r²SCAN run on NiRuSi2 in P21, monoclinic, (010) surface plane, no spin finished: surface energy σ = 1.82 J/m^2
r²SCAN+rVV10 run on Zn2Sn2Sb3As in C2, (110) surface (remark: may be polar) finished: surface energy σ = 0.73 J/m^2
GGA-PBEsol run on Pt11Ge6 in Amm2, orthorhombic, (111) surface plane finished: surface energy σ = 1.33 J/m^2
r²SCAN run on MgSc2O4 in Fd-3m, cubic, (311) surface plane finished: surface energy σ = 1.63 J/m^2
r²SCAN run on orthorhombic perovskite scandium chromite, (100) surface plane finished: surface energy σ = 1.90 J/m^2
r²SCAN+rVV10 run on PdAlTe2 in I-42d, tetragonal, (100) surface plane finished: surface energy σ = 0.19 J/m^2
r²SCAN+rVV10 run on Si2C2H in P3m1, trigonal, (11-20) surface plane finished: surface energy σ = 2.95 J/m^2
r²SCAN run on SrSnS2 in R-3m, rhombohedral, (0001) surface plane finished: surface energy σ = 0.11 J/m^2
r²SCAN run on Ti4GeSi7 in I212121, (211) surface finished: surface energy σ = 1.86 J/m^2
r²SCAN run on NdAl3C3 in P63/mmc, hexagonal, (10-10) surface plane finished: surface energy σ = 1.55 J/m^2
r²SCAN run on ThTc3B2 in P6/mmm, hexagonal, (11-21) surface plane finished: surface energy σ = 2.13 J/m^2
GGA-PBEsol run on LaNi2Ir3 in P6/mmm, hexagonal, (0001) surface plane, no spin finished: surface energy σ = 2.54 J/m^2
r²SCAN+rVV10 run on K2HgCdF6 in P21/c, monoclinic, (112) surface plane finished: surface energy σ = 0.53 J/m^2
r²SCAN run on Ga2Ti2O7 in C2/c, monoclinic, (100) surface plane finished: surface energy σ = 0.84 J/m^2
r²SCAN run on Mn4GeP in Pnma, orthorhombic, (103) surface plane finished: surface energy σ = 1.54 J/m^2
r²SCAN run on TiGeSi in Cmcm, orthorhombic, (131) surface plane finished: surface energy σ = 1.22 J/m^2
r²SCAN run on caesium tantalate in Pbcm, orthorhombic, (010) surface plane finished: surface energy σ = 0.27 J/m^2
r²SCAN run on YFeNiSi2 in I-4m2, tetragonal, (103) surface plane finished: surface energy σ = 1.59 J/m^2
r²SCAN+rVV10 run on PbSn3Te4 in Pm-3m, (110) surface finished: surface energy σ = 0.40 J/m^2
r²SCAN run on Sc4Ti2Cu8Be12Zn3 in I4/mmm, tetragonal, (112) surface plane finished: surface energy σ = 2.01 J/m^2
r²SCAN run on YInAl2O6 in Pmc21, orthorhombic, (010) surface plane finished: surface energy σ = 1.59 J/m^2
r²SCAN run on Sr2Al2O5 in Ima2, orthorhombic, (411) surface plane (remark: may be polar) finished: surface energy σ = 1.29 J/m^2
r²SCAN run on CaLa3Sb4S12 in P1, triclinic, (101) surface plane finished: surface energy σ = 0.38 J/m^2
r²SCAN+rVV10 run on Na2CdTe2 in Ibam, orthorhombic, (121) surface plane finished: surface energy σ = 0.38 J/m^2